HSE06 gives a selenium-on-bromine substitution (SeBr) in Sr4BiTe2Br (space group I4/mmm, No. 139) (1 in 4) a theoretical energy separation between the highest filled and lowest empty states of 0.000 eV.
r2SCAN-L gives a neutral phosphorus vacancy (VP) (next to 4 In) in In2AlPSb2 (space group P3m1, No. 156) (48-atom cell) a theoretical energy separation between the highest filled and lowest empty states of 0.000 eV.
vdW-DF3-opt2 predicts that W2Fe3Al2 (space group R3m, No. 160) has a theoretical energy separation between the highest filled and lowest empty states of 0.000 eV.
r2SCAN predicts that GaAl3N3P (space group Amm2, No. 38) has a theoretical energy separation between the highest filled and lowest empty states of 0.032 eV.
HSE06 predicts that a neutral tellurium vacancy (VTe) (site 2 of 4) in Ge3Sb2Se2Te4 (space group Cm, No. 8) (33-atom cell) has a theoretical energy separation between the highest filled and lowest empty states of 0.000 eV.
HSE06 predicts that Ru4Al7Sb (space group P-1, No. 2) (far pair) has a theoretical energy separation between the highest filled and lowest empty states of 0.000 eV.
B1WC predicts that In7GaAs5Sb3 (space group Pm, No. 6) has a theoretical energy separation between the highest filled and lowest empty states of 0.000 eV.
TPSS predicts that a neutral Sn vacancy (next to 1 Ge and 3 Si) in Sn2Ge5Si9 (space group P1) (32-atom cell) has a theoretical energy separation between the highest filled and lowest empty states of 0.000 eV.